Simulation summary

compound & symmetry & system & functional & remark & result \\
\hline
TiV2Si2C5 & P3m1, #156 & - & AM05 & - & mean atomic volume 11.2 Å3/atom \\
Y2S2Se & Immm, #71 & applied [010]–[100] shear of +2.25% & DFT (r2SCAN) & without LO-TO splitting & highest phonon wavenumber at q = 0 (without LO–TO splitting) 309 cm-1 \\
HfZr2N & C2, #5 & - & OFR2 & - & enthalpy of formation -1.07 eV per atom \\
SiGeTe2I2 & P-1, #2 & - & HSE12s & doubtful: it includes the strain energy of another functional's geometry & excess enthalpy over a mechanical mixture of C2/m SiTeI and C2/m GeTeI -0.672 meV per atom \\
BaPb2S3 & Immm, #71 & - & DFT (PBEsol) & doubtful & me* 0.25 m₀ \\
CsRbAs2F8 & C2 & - & DFT (r2SCAN) & - & enthalpy of formation -2.57 eV per atom \\
L10 VRh & - & - & hybrid DFT (HSE06) & - & mean density of states in a window of roughly ±0.2 eV centred on EF 0.810 states/eV per atom; mean Fermi speed 5.806 10⁵ m/s \\
CaMg2Bi2 & P-3m1, #164 & at a pressure of 1 GPa & GLLB-SC & - & calculated band gap Eg 1.53 eV \\
TaW3 & Immm, #71 & - & rev-vdW-DF2 & without LO-TO splitting & highest phonon wavenumber at q = 0 (without LO–TO splitting) 214 cm-1 \\
RuCoAl2 & Cmmm & - & DFT (r2SCAN) & - & mean atomic volume 12.4 Å3/atom \\
K2TiH6 & P-62m, #189 & - & hybrid DFT (HSE06) & - & enthalpy of formation -0.28 eV per atom \\
BeZnSe2 & Pna2_1, #33 & at a pressure of 3 GPa & DFT (r2SCAN) & - & calculated minimum direct band gap 3.373 eV \\
Al2HfO5 & Cmcm & - & DFT (PBEsol) & - & ω_max(Γ) of the simulation cell 855.4 cm-1 \\
MgHgS2 & P3m1, #156 & - & DFT (r2SCAN) & - & lowest zone-center optical phonon frequency (negative if imaginary) 46.04 cm-1; average lattice thermal conductivity at 300 K 3.633 W/(m·K); lattice contribution to the thermal conductivity normal to the c axis at 300 K 4.519 W/(m·K); c-axis lattice thermal conductivity at 300 K 1.862 W/(m·K); average lattice thermal conductivity of the isotopically pure crystal at 300 K 3.692 W/(m·K) \\
CaScTaPt2 & I-4m2, #119 & - & DFT (PBEsol) & - & bulk modulus B0 124 GPa \\
CoNiCuAl2 & P3m1, #156 & applied [0001]–[1-100] shear of +3% & EAM (force field) & - & lowest zone-center optical phonon frequency (negative if imaginary) 111.1 cm-1 \\
CsNa2ScCl6 & R3, #146 & - & DFT (r2SCAN) & - & density ρ 2.567 g/cm^3; ⟨dNN⟩ 2.645 Å; a-axis lattice constant 7.076 Å; cell parameter along the c axis 19.53 Å; average distance from the Sc site to its 6 nearest neighbors 2.515 Å \\
ScGaN2 & P2/m, #10 & +2.4% biaxial strain parallel to (100) & DFT (r2SCAN) & without LO-TO splitting & highest phonon wavenumber at q = 0 (without LO–TO splitting) 704 cm-1 \\
ZrTiSi & P-62m & - & DFT (r2SCAN) & - & phonon-induced electrical resistivity parallel to the basal plane at 300 K 74.05 uOhm cm; phonon-limited resistivity along the c axis at 300 K 17.92 uOhm cm; electron-phonon coupling strength λ 0.214; average distance an electron travels between collisions at 300 K 6.905 nm \\
PtZn3 & P-6m2 & - & optPBE-vdW & - & mean atomic volume 15.4 Å3/atom \\
Na2SiTeO6 & R3 & - & DFT (r2SCAN) & - & lowest zone-center optical phonon frequency (negative if imaginary) 193.9 cm-1; direction-averaged optical dielectric constant 2.975; n_avg (long-wavelength limit, mean over directions) 1.725; optical anisotropy Δn (ne − no) -0.190 \\
BaHgO2 & P6_3/mmc, #194 & - & r²SCAN+D3(BJ)-ATM & - & total (electronic + ionic) dielectric constant 7.8 \\
La2Rh & R-3m & - & vdW-DF3-opt2 & - & mean density of states in a window of roughly ±0.2 eV centred on EF 1.064 states/eV per atom; mean Fermi speed 3.634 10⁵ m/s \\
Mg3CoMn6O16 & P3m1, #156 & - & r²SCAN0 & not the ground state & maximum spin magnetic moment on a single atom 2.770 Bohr magnetons \\
Cr3N & P-6m2, #187 & in the Co3N lattice & r²SCAN-L & - & mean density of states in a window of roughly ±0.2 eV centred on EF 1.263 states/eV per atom; mean Fermi speed 2.100 10⁵ m/s \\
Mg2Pd3Sb & P-3m1, #164 & -1.2% biaxial strain parallel to (0001) & OFR2 & - & mean atomic volume 16.1 Å3/atom \\
NiPd2Zn & Fm-3m, #225 & in the NiAu2Zn lattice & hybrid DFT (HSE06) & - & calculated band gap Eg 0.00 eV \\
Ti2GeO & R-3m, #166 & - & DFT (PBEsol) & without LO-TO splitting & highest phonon wavenumber at q = 0 (without LO–TO splitting) 494 cm-1 \\
NaSnAs & P3m1 & - & DFT (r2SCAN) & - & a-axis lattice constant 4.015 Å; cell parameter along the c axis 5.916 Å; density ρ 4.356 g/cm^3; ⟨dNN⟩ 2.804 Å \\
Ti2GeAsTe2 & P-4m2, #115 & in the Ti2SiAsTe2 lattice & DFT (r2SCAN) & - & calculated band gap Eg 0.00 eV \\
Mg2HfZrAu4 & P4/mmm, #123 & - & PET-MAD-S 1.6 (machine-learned potential) & - & enthalpy of formation -0.57 eV per atom \\
LuGeBi & Cmcm, #63 & - & DFT (PBEsol) & - & calculated band gap Eg 0.00 eV \\